First-principles data

We ran r2SCAN0 on SrGa2P2 (space group P63/mmc, No. 194) and found that its calculated band gap is 1.4 eV.
We ran DD-PBE0 on BaSrSn2Se4 (space group P2/m) and found that its calculated minimum vertical band gap is 1.521 eV.